Simulation summary

[DFT (r2SCAN)] O vacancy with an extra NH near the interface between amorphous InGaZnO₄ and its amorphous SiO₂ overlayer (structural model 2), 3.2 Å deep in a-InGaZnO₄, measured from interface 1 (remark: one site in one model; shallow levels aren't counted; the passivant doesn't stay bonded at the defect; includes a wider rearrangement of the stack): lowest-formation-energy charge state with the Fermi level at the valence band edge of amorphous InGaZnO₄ = 2 e, q at EF = E_CBM of amorphous InGaZnO₄ = 0.00 e
[HISS] oxygen vacancy with incorporated sulfur near the interface between amorphous Al₂O₃ and the amorphous InGaZnO₄ beneath it, 0.6 Å deep in a-Al₂O₃, measured from interface 1 (remark: one site in one model; shallow levels aren't counted; includes a wider rearrangement of the stack; its depth differs with its charge): lowest-formation-energy charge state with the Fermi level at the valence band edge of amorphous InGaZnO₄ = 4 e, q at EF = E_CBM of amorphous InGaZnO₄ = 0.00 e
[TASK] an O vacancy near the interface of amorphous HfO2 on amorphous InGaZnO4, 2.7 Å into the amorphous InGaZnO4 from interface 1, at a site bonded to 1 Ga + 1 In + 1 Zn (remark: one site in one model; shallow levels aren't counted; a lower structure may be missing): lowest-formation-energy charge state with the Fermi level at the valence band edge of amorphous InGaZnO₄ = 2 e, q at EF = E_CBM of amorphous InGaZnO₄ = 0.00 e